DFT results

Al2SbAs (P-4m2), 1 + 1 superlattice / HSE06@PBE / computed band gap: 1.3 eV